{"compound": "amorphous HfO2 on monolayer WSe2", "system": "Hf atom (bonded to 6 O at 2.03 to 2.15 Å; 6.0 Å into the amorphous HfO2 from the interface) in a stack", "method": "PBEsol ΔSCF on HSE06+D3(BJ) geometries", "remark": "atoms' shifts narrowly missed their lab check; one small model of the interface; the frozen core made Hf's shifts 21% too large in test molecules", "core-level Hf 4f binding-energy shift (relative to the mean line inside the amorphous HfO2) [eV]": 0.01, "initial-state part of the Hf 4f shift (relative to the mean line inside the amorphous HfO2) [eV]": 0.00, "final-state (screening) part of the Hf 4f shift (relative to the mean line inside the amorphous HfO2) [eV]": 0.01}
{"compound": "Mo self-diffusion along the Σ5 (001) twist grain boundary in bcc Mo", "method": "r2SCAN", "remark": "this method missed its lab check", "formation energy of the Mo vacancy [eV]": 1.40, "formation energy of the Mo self-interstitial [eV]": 2.04}